Computed values

Formula; Space group; Case; Method; Theoretical band gap [eV]
CuPt; C2/m; C2/m site ordering; GGA-PBEsol; 0.00
GeSiC2; P-6m2; -; PBE0; 2.99